- fluorine on the nitrogen site near the Al2O3/GaN(0001) interface, 0.4 Å deep in GaN, interface 1, Ga-face (0001) GaN/Al2O3: r2SCAN (remark: one site in one model; shallow levels aren't counted; includes a wider rearrangement of the stack) stable charge with the Fermi level at the VBM of GaN 2 e, stable charge with the Fermi level at the CBM of GaN 0.00 e
- O on N's site with added H near the interface of Si3N4 on the polar faces of GaN, 6.0 Å deep in GaN, interface 2, N-face (000-1) GaN/Si3N4: HSE06 (remark: one site in one model; shallow levels aren't counted) stable charge with the Fermi level at the VBM of GaN 2 e, stable charge with the Fermi level at the CBM of GaN 0.00 e